Simulation summary

[DFT-r2SCAN] InGaZnO₄ in the amorphous phase, O atom (bonded to 2 Ga and 1 Zn; 3.42 Å from the defect) at interstitial H (charge +1; as a hydroxyl; nearest metals Ga at 2.6 Å, In at 2.6 Å, Zn at 2.6 Å, Zn at 2.9 Å and Ga at 3.2 Å) (remark: such values missed their lab check; a learned potential made the glass; includes a lasting rearrangement of the glass): ¹⁷O quadrupolar coupling constant C_Q = 5.07 MHz, electric-field-gradient (EFG) asymmetry η = 0.73